DFT results

Q: What does r2SCAN+rVV10 give for the etch step CHF3(g) → CF2 (near the surface, with no covalent bond to it) + F (on 2 Zr) + H (on 1 O) (CHF3 breaking its C-F bond) on m-ZrO$_{2}$(001), clean surface (1.07 nm² surface cell) (remark: other bonds change too; the surface is metastable, as it has a lower form)?
A: The Bader charge of the reacting Zr atom at the transition state is 2.67 e, the Bader charge of the reacting O atom at the transition state is -1.27 e, the Bader charge of the reacting C atom at the transition state is 1.48 e and the Bader charge of the reacting F atom at the transition state is -0.71 e.